crystal & case & theory & remark & Zn 1s XPS binding energy shift (initial-state approximation) referenced to the mean of all Zn sites in the defect-free film [eV] & initial-state Zn 1s core-level shift (CLS) from the same atom's binding energy in the pristine structure [eV] \\
\hline
a-InGaZnO4 (cooling rate 270 K/ps) & Zn atom (bonded to 4 O; 3.36 Å from the defect) at an O vacancy holding two H (charge 0; as two H on metals; the missing O was bonded to 1 In, 1 Ga and 2 Zn; nearest metals Ga at 1.9 Å, Zn at 2.1 Å, Zn at 3.1 Å, In at 3.3 Å and In at 3.4 Å) & r2SCAN meta-GGA & not checked against measurements; a learned potential made the glass; includes a lasting rearrangement of the glass; with the core hole its sign may differ & -0.09 & 0.12 \\